DFT results

According to r2SCAN molecular dynamics, the recoil ejection of F from the surface of (100) surface of molybdenum, initially bare, with 20.2 fluorine atoms added per square nanometer (6.081 eV primary knock-on atom F in the topmost position, 1 F–Mo bond to the slab, directed along the normal toward vacuum, 0.79 nm² cell, 0 K, one simulation) has a kinetic energy of the F along the normal (at 7.1 fs) of 4.85 eV, a kinetic energy of the F along the normal (at 15.41 fs) of 3.16 eV, a kinetic energy of the F along the normal (at 25.5 fs) of 2.05 eV, a kinetic energy of the F along the normal (at 37.41 fs) of 1.42 eV and a kinetic energy of the F along the normal (at 50.8 fs) of 1.14 eV.